Task: estimate the SevenNet-0 (machine-learned potential) result for MoNbRu₄Co₂ (space group Pmm2, No. 25).
Answer: wavenumber of the lowest-lying optical phonon at the Brillouin zone centre (negative if imaginary) 68.31 cm-1

Q: What does PBEsol give for C4H12I4N2 (space group P-1)?
A: The wavenumber of the lowest-lying optical phonon at the Brillouin zone centre (negative if imaginary) is 29.13 cm-1.

Task: estimate the PBEsol result for MnAuLi (space group I4mm, No. 107).
Answer: wavenumber of the lowest-lying optical phonon at the Brillouin zone centre (negative if imaginary) 163.3 cm-1

Q: What does vdW-DF3-opt2 give for Ca2N (space group R-3m)?
A: The wavenumber of the lowest-lying optical phonon at the Brillouin zone centre (negative if imaginary) is 170.3 cm-1.

Task: estimate the EAM (force field) result for ZrPt5Ag2 (space group I4/mmm).
Answer: wavenumber of the lowest-lying optical phonon at the Brillouin zone centre (negative if imaginary) 53.55 cm-1

Task: estimate the PET-OMat-S (machine-learned potential) result for InB₂Sb₃ (space group Imm2, No. 44).
Answer: wavenumber of the lowest-lying optical phonon at the Brillouin zone centre (negative if imaginary) 55.10 cm-1

Task: estimate the PBEsol result for Sr₄Zn₃Ga (space group Pmm2, No. 25).
Answer: wavenumber of the lowest-lying optical phonon at the Brillouin zone centre (negative if imaginary) 40.00 cm-1

Q: What does SevenNet-0 (machine-learned potential) give for V₃IrGaTe₈ (space group R3m, No. 160)?
A: The wavenumber of the lowest-lying optical phonon at the Brillouin zone centre (negative if imaginary) is 44.58 cm-1.

Q: What does PET-OMat-S (machine-learned potential) give for NaLa₂TlS₄ (space group P2/m, No. 10)?
A: The wavenumber of the lowest-lying optical phonon at the Brillouin zone centre (negative if imaginary) is 44.44 cm-1.

Task: estimate the rVV10 result for C₆H₂₁GaN₃P (space group Cc, No. 9).
Answer: wavenumber of the lowest-lying optical phonon at the Brillouin zone centre (negative if imaginary) 24.74 cm-1

Task: estimate the PET-MAD-S 1.6+D3(BJ) (machine-learned potential) result for Ag5FCl4 (space group I4/mmm).
Answer: wavenumber of the lowest-lying optical phonon at the Brillouin zone centre (negative if imaginary) -28.65 cm-1

Task: estimate the rVV10 result for C₁₂H₉NOS₂ (space group P2₁/c, No. 14) (remark: doubtful: the cell isn't fully relaxed).
Answer: wavenumber of the lowest-lying optical phonon at the Brillouin zone centre (negative if imaginary) -60.97 cm-1